compound; symmetry; system; theory; remark; result
BaPbCl₂F₂; P4mm, No. 99; -; r2SCAN+rVV10; -; magnetic moment per atom 0.00 μB/atom
K₂ThWO₆; Fm3̄m, No. 225; -; r2SCAN meta-GGA; -; magnetic moment per atom 0.00 μB/atom
CuHg; Pnma, No. 62; -; r2SCAN meta-GGA; -; enthalpy of formation 0.18 eV/atom
CsBi(SO₄)₂; P321, No. 150; -; r2SCAN+rVV10; -; "density ρ 4.44 g/cm^3; energy above the lowest-energy combination of other phases 21 meV atom⁻¹; cohesive energy 4.38 eV/atom"
PdCl₂; C2/m, No. 12; temperature: 300, bands: hse06, carriers: holes, doping: 19; AMSET (r2SCAN's bands fitted to HSE06's, with spin-orbit coupling); -; "ratio of POP to total scattering rate for holes in the pristine crystal at T = 300 K 72 %; intrinsic hole–polar-phonon scattering rate at 300 K 41.3 per ps; p-type Seebeck coefficient S (10¹⁹ cm⁻³, 300 K, AMSET) 388 μV K⁻¹"
SrMg2Al2; I4/mmm; -; r2SCAN meta-GGA; -; "electron-phonon resistivity at 300 K along the direction of highest conductivity 12.60 μΩ-cm; ratio of the resistivity along the least conductive direction to that along the most conductive 1.32; r2SCAN electron-phonon resistivity at 77 K in the Ziman approximation 2.05 μΩ-cm; r2SCAN phonon-limited TCR at 300 K 0.374 % per K; Drude mean free time of electrons at 300 K from the r2SCAN functional 13.3 fs; Drude plasma frequency calculated with r2SCAN 4.95 eV"
V₅Te₄; C2/m, No. 12; wavelength: 633, thickness: 10; r2SCAN meta-GGA; only rough, in a semimetal; intermediate-to-maximum principal plasma frequency ratio 0.59
RuSiP; P2₁/c, No. 14; -; r2SCAN meta-GGA; -; volume 14.9 A^3/atom
LaIO₄; Pc, No. 7; -; HSE06 hybrid DFT; -; calculated lowest direct bandgap 3.35 eV
KPd2Se3; P-3m1; -; an independent-particle absorption spectrum (r2SCAN, shifted to HSE06's gap); -; "high-frequency dielectric constant ε_∞ in the independent-particle approximation 10.96; spread in the absorption edge across light polarizations 0.15 eV; calculated blueshift of the optical absorption onset from the electronic band gap 0.16 eV"
RbSmSe₂; R3̄m, No. 166; carriers: both; a model fitted to full electron-phonon transport (PBEsol, on bands fitted to HSE06's); -; "maximum n-type power factor (direction-averaged, from a model fitted to full matrix elements) 8.8 μW/(cm K²); maximum p-type power factor (direction-averaged, from a model fitted to full matrix elements) 5.2 μW/(cm K²)"
LuScNi₂B₈; Amm2, No. 38; -; PBEsol, at 300 K with vibrations; -; PBEsol volume at 300 K including vibrational effects 8.92 A^3/atom
gamma-CuBe; -; -; linear response in r2SCAN; -; λ_ep (r2SCAN) 0.32
TiBeSi; P63/mmc; -; DFT (PBEsol); -; electron-phonon resistivity at 300 K 12.8 μΩ-cm
Sc₆Nb₂C₅; R3̄m, No. 166; -; derived from a sum over the Fermi surface (r2SCAN on LDA's structure, without spin-orbit coupling); -; difference between the maximum and minimum plasma frequencies 3.37 eV
SrCa₃Pt; I4mm, No. 107; -; r2SCAN, for the best-conducting or the mean polarisation; above a zero of ε1 at 0.29 eV that is too damped to count; energy of the lowest-lying plasmon mode for the most conducting or the mean polarization 7.22 eV